Task: estimate the r2SCAN result for Mg3CuAg2 (P4/mmm).
Answer: reflectance (450 nm) 82 %, reflectance (550 nm) 81 %, reflectance (633 nm) 69 % and reflectance (650 nm) 68 %

Q: What does r2SCAN+rVV10 give for Bi₅Ga₃Cl₁₂ (#167)?
A: The field gradient Vzz (Ga) is 2.17 ×10²¹ V/m², the field gradient's asymmetry (Ga) is 0.70, the quadrupole coupling size (Ga) is 8.99 MHz and the highest NQR line (Ga) is 4.85 MHz.

Q: What does r2SCAN give for IrPdAs (#129)?
A: The nearest neighbours (Pd–As) is 2.39 Å and the nearest neighbours (Ir–As) is 2.47 Å.

Task: estimate the r2SCAN result for Sr3In2Sn3 (Cmcm).
Answer: elastic constant (C11) 61.2 GPa, elastic constant (C12) 34.0 GPa, elastic constant (C13) 23.0 GPa, elastic constant (C22) 50.2 GPa, elastic constant (C23) 14.8 GPa and elastic constant (C33) 76.5 GPa

Task: estimate the r2SCAN result for Sb-121 Moessbauer spectrometry of Ca₂Ni₄RhSb₃ (#115).
Answer: mean isomer shift against InSb 2.01 mm/s

Task: estimate the r2SCAN+rVV10 result for Ba2CaIr (Immm).
Answer: quadrupole coupling size (Ca) 5.00 MHz and highest NQR line (Ca) 1.07 MHz

Task: estimate the HSE06 result for C₃H₃MnNaO₆ (#198).
Answer: computed least direct gap 5.03 eV

Q: What does r2SCAN give for BiInO3 (Pcca)?
A: The electrons per atom (filled shells, In 5p) is 0.8, the band centre from the valence band top (filled shells, In 5p) is -3.25 eV, the electrons per atom (filled shells, O 2p) is 5.0 and the band centre from the valence band top (filled shells, O 2p) is -2.50 eV.

Q: What does r2SCAN+U give for FrFeF₆ (#166)?
A: The energy above hull is 0.0 meV/atom, the density is 4.49 g/cm³ and the formation energy with spin-orbit coupling is -2.251 eV/atom.

Task: estimate the r2SCAN+rVV10 result for CdOsBr₆ (#12).
Answer: mean Bader charge (Cd) 1.04 e, mean Bader charge (Os) 1.13 e and mean Bader charge (Br) -0.36 e

Q: What does r2SCAN+rVV10 give for C14H18Cl2N2S2 (P21/c)?
A: The mean electron effective mass is 3.10 m_e.

Task: estimate the r2SCAN result for Ir₇Sn₄B₃ (#176).
Answer: states at the Fermi level per eV per atom of its element (Ir 5d) 0.55, states at the Fermi level per eV per atom of its element (Sn 5s) 0.051, states at the Fermi level per eV per atom of its element (Sn 5p) 0.17 and states at the Fermi level per eV per atom of its element (B 2p) 0.099

Q: What does r2SCAN give for La₁₂ZnSn₃ (#123)?
A: The formation energy is -0.43 eV/atom.

Task: estimate the r2SCAN+rVV10 result for Na₈Sb₂S (#12).
Answer: quadrupole coupling size (S) 3.69 MHz and highest NQR line (S) 1.89 MHz

Task: estimate the r2SCAN result for BaAuIn₂Si (#107).
Answer: reflectance (450 nm) 57 %, reflectance (550 nm) 59 %, reflectance (633 nm) 55 % and reflectance (650 nm) 54 %

Q: What does r2SCAN+rVV10 give for RbYMgTe₃ (#63)?
A: The electron mass (along a) is 0.26 m_e, the electron mass (along c) is 1.2 m_e and the electron mass (along b) is 1.2 m_e.

Task: estimate the r2SCAN+rVV10 result for Ba2SrLaSe4 (P2/m).
Answer: mean Bader basin volume (Ba) 28.2 Å³, mean Bader basin volume (Sr) 19.6 Å³, mean Bader basin volume (La) 23.7 Å³ and mean Bader basin volume (Se) 39.3 Å³

Task: estimate the r2SCAN+U result for Ni2Te3O8 (C2/c).
Answer: elastic constant (C11) 108 GPa, elastic constant (C12) 26.9 GPa, elastic constant (C13) 36.4 GPa, elastic constant (C22) 118 GPa, elastic constant (C23) 21.1 GPa and elastic constant (C33) 121 GPa

Task: estimate the r2SCAN+U shifted to the HSE06 gap result for InTi₂(PO₄)₃ (#167).
Answer: refractive index at 589 nm (across c) 2.01 and refractive index at 589 nm (along c) 2.17

Q: What does r2SCAN+U give for CsNaNpI₆ (#163)?
A: The energy above hull is 43 meV/atom and the density is 3.99 g/cm³.

Q: What does r2SCAN give for BaAgGe₂ (#63)?
A: The volume is 26.5 Å³/atom.

Task: estimate the HSE06 result for Sr₂AuScO₆ (#225).
Answer: computed least direct gap 3.27 eV, computed band gap with spin-orbit coupling 3.20 eV and computed least direct gap with spin-orbit coupling 3.20 eV

Task: estimate the r2SCAN result for Ba₁₂Rh₂Ag₅ (#12).
Answer: field gradient Vzz (Rh) 3.07 ×10²¹ V/m² and field gradient's asymmetry (Rh) 0.79

Q: What does r2SCAN give for La₃Cd₂Sb₃O₁₄ (#166)?
A: The electron mass (in the ab plane) is 0.37 m_e and the electron mass (along c) is 0.45 m_e.